{"formula": "ZnCr5S6", "sg": "P-31m, #162", "xc": "r2SCAN", "theoretical density [g/cm3]": 4.44, "formation energy with respect to competing phases [meV per atom]": 107, "energy of cohesion [eV atom⁻¹]": 3.86, "N(E_F) [per eV per atom]": 0.38}
{"formula": "PrIr4Ga", "sg": "P6/mmm, #191", "xc": "r2SCAN", "formation energy [eV atom⁻¹]": -0.54}
{"formula": "F-43m CdTe(110) on Fm-3m BaS(100), fit 2", "xc": "r2SCAN+rVV10", "work of separation W_sep [J/m²]": 0.400, "minimum atom–atom distance between film and substrate [angstrom]": 2.58, "interfacial dipole [eV]": 1.39}
{"formula": "perovskite CaSnO3 (010)/monoclinic Al2O3 (100) heterojunction", "xc": "r2SCAN+rVV10 with HSE06 band edges", "band offset VBM(film) − VBM(substrate) [eV]": 0.0576, "band offset CBM(film) − CBM(substrate) [eV]": -2.37}
{"formula": "Hf2OsZn", "sg": "Fm-3m", "xc": "PBEsol", "calculated energy band gap [eV]": 0.00}
{"formula": "Cd/Si (001) contact", "xc": "r2SCAN with HSE06 band edges", "electron barrier height [eV]": 0.602, "hole barrier height [eV]": 0.517, "measured": "Cd on Si: Schottky barrier for electrons = 0.78 eV (n-type Si, electrochemically deposited polycrystalline metal, I-V)"}
{"formula": "cubic ZnS (110)/cubic AlP (110) heterojunction", "xc": "r2SCAN+rVV10 with HSE06 band edges", "band offset VBM(film) − VBM(substrate) [eV]": -0.637, "band offset CBM(film) − CBM(substrate) [eV]": 0.502}
{"formula": "tetragonal Ga2AsP (100) [zincblende (110)]/cubic KZnF3 (110) heterojunction", "xc": "r2SCAN+rVV10 with HSE06 band edges", "band offset VBM(film) − VBM(substrate) [eV]": 3.64, "band offset CBM(film) − CBM(substrate) [eV]": -0.982}